Q: What does r²SCAN give for tetragonal Au5GaSn in P4/mmm, tetragonal?
A: The mean atomic volume is 19.1 Å3/atom.

Q: What does r2SCAN+rVV10 give for trigonal Cs3Ge2Br9 in P3m1, trigonal?
A: The mean atomic volume is 33.4 Å3/atom.

Task: estimate the r²SCAN result for orthorhombic Ta3Ir5 in Cmmm, orthorhombic.
Answer: mean atomic volume 15.4 Å3/atom

Q: What does r²SCAN give for tetragonal LaPdAl5 in P4/mmm, tetragonal?
A: The mean atomic volume is 19.6 Å3/atom.

Q: What does r²SCAN give for AuAsF6 in Ia-3?
A: The mean atomic volume is 13.4 Å3/atom.

Q: What does r²SCAN give for triclinic Yb3AgO6 in P-1, triclinic?
A: The mean atomic volume is 12.9 Å3/atom.

Q: What does r²SCAN give for tetragonal SrCu4Au8 in I4/mmm, tetragonal?
A: The mean atomic volume is 17.0 Å3/atom.

Q: What does r²SCAN give for orthorhombic BaMg2Ga6 in Immm, orthorhombic?
A: The mean atomic volume is 22.0 Å3/atom.

Q: What does r²SCAN give for tetragonal Pd7CuSb2 in I4/mmm, tetragonal?
A: The mean atomic volume is 17.2 Å3/atom.

Q: What does r²SCAN give for monoclinic Ni3Zn2B in C2/m, monoclinic?
A: The mean atomic volume is 10.4 Å3/atom.

Q: What does r2SCAN+U give for trigonal AcGeMoO6 in P312, trigonal?
A: The mean atomic volume is 13.7 Å3/atom.

Task: estimate the r²SCAN result for hexagonal Y8CuAl3 in P6_3mc, hexagonal.
Answer: mean atomic volume 26.4 Å3/atom

Task: estimate the r²SCAN result for weberite-type Na2Te2O7.
Answer: mean atomic volume 12.4 Å3/atom

Task: estimate the r2SCAN+rVV10 result for Ba2PdSe in Cmcm.
Answer: mean atomic volume 33.5 Å3/atom

Q: What does r2SCAN+rVV10 give for triclinic BaAg5S4 in P-1, triclinic?
A: The mean atomic volume is 24.9 Å3/atom.

Task: estimate the r²SCAN result for orthorhombic AgZnIn2 in Amm2, orthorhombic.
Answer: mean atomic volume 20.9 Å3/atom

Task: estimate the r2SCAN+rVV10 result for rhombohedral AgHg2I in R3m, rhombohedral.
Answer: mean atomic volume 34.1 Å3/atom

Q: What does r²SCAN give for trigonal Sc3Au4Zn2Ga2 in P-3m1, trigonal?
A: The mean atomic volume is 18.7 Å3/atom.

Task: estimate the r2SCAN+U result for triclinic V2OF5 in P1, triclinic.
Answer: mean atomic volume 12.6 Å3/atom

Q: What does r2SCAN+rVV10 give for monoclinic Cs6Au2BrCl3 in C2/m, monoclinic?
A: The mean atomic volume is 43.7 Å3/atom.

Q: What does r²SCAN give for rhombohedral YNi9In2 in R-3m, rhombohedral?
A: The mean atomic volume is 13.3 Å3/atom.

Q: What does r²SCAN give for rhombohedral Ba4CdRe2O12 in R3m, rhombohedral?
A: The mean atomic volume is 15.1 Å3/atom.

Task: estimate the r2SCAN+rVV10 result for triclinic La6PtBr10 in P-1, triclinic.
Answer: mean atomic volume 33.0 Å3/atom

Task: estimate the r²SCAN result for tetragonal LiCoGe in P4/nmm, tetragonal.
Answer: mean atomic volume 14.6 Å3/atom